Computed values

InCs$_{6}$S$_{4}$ (P6$_{3}$mc) by r2SCAN+rVV10 => mean Bader basin volume (Cs) 40.9 Å³, mean Bader basin volume (In) 18.5 Å³, mean Bader basin volume (S) 37.5 Å³
BaLa4Mg5 (P4/mmm) by r²SCAN => mean Bader basin volume (Ba) 35.2 Å³, mean Bader basin volume (La) 33.4 Å³, mean Bader basin volume (Mg) 33.0 Å³
K2ZrSi2O7 (P21/c) by r²SCAN => mean Bader basin volume (K) 19.2 Å³, mean Bader basin volume (Zr) 10.0 Å³, mean Bader basin volume (Si) 2.8 Å³, mean Bader basin volume (O) 16.4 Å³
Cd$_{2}$Gd (P6/mmm) by r²SCAN => mean Bader basin volume (Gd) 20.8 Å³, mean Bader basin volume (Cd) 26.5 Å³
Co$_{2}$TiSc$_{2}$ (Immm) by r²SCAN => mean Bader basin volume (Sc) 11.8 Å³, mean Bader basin volume (Ti) 14.5 Å³, mean Bader basin volume (Co) 21.9 Å³
SrLa2O4 (Cmcm) by r²SCAN => mean Bader basin volume (Sr) 17.7 Å³, mean Bader basin volume (La) 19.0 Å³, mean Bader basin volume (O) 16.5 Å³
PbCa$_{2}$Cs$_{3}$I$_{9}$ (P-3m1) by r2SCAN+rVV10 => mean Bader basin volume (Cs) 46.2 Å³, mean Bader basin volume (Ca) 14.0 Å³, mean Bader basin volume (Pb) 25.0 Å³, mean Bader basin volume (I) 56.1 Å³
RhIBr$_{2}$ (C2/m) by r2SCAN+rVV10 => mean Bader basin volume (Rh) 15.1 Å³, mean Bader basin volume (I) 37.0 Å³, mean Bader basin volume (Br) 30.0 Å³
V$_{3}$SnS$_{6}$ (P6$_{3}$/mcm) by r²SCAN => mean Bader basin volume (Sn) 24.7 Å³, mean Bader basin volume (V) 9.3 Å³, mean Bader basin volume (S) 23.9 Å³
CuRhMg$_{2}$Ba$_{4}$ (P-6m2) by r2SCAN+rVV10 => mean Bader basin volume (Ba) 49.5 Å³, mean Bader basin volume (Mg) 17.3 Å³, mean Bader basin volume (Rh) 46.3 Å³, mean Bader basin volume (Cu) 41.1 Å³
FeGd$_{3}$O$_{6}$ (Cmc2$_{1}$) by r2SCAN+U => mean Bader basin volume (Gd) 14.5 Å³, mean Bader basin volume (Fe) 10.2 Å³, mean Bader basin volume (O) 14.2 Å³
Na$_{2}$YCO$_{3}$F$_{3}$ (Pbca) by r²SCAN => mean Bader basin volume (Na) 8.4 Å³, mean Bader basin volume (Y) 11.6 Å³, mean Bader basin volume (C) 3.2 Å³, mean Bader basin volume (O) 15.2 Å³, mean Bader basin volume (F) 14.2 Å³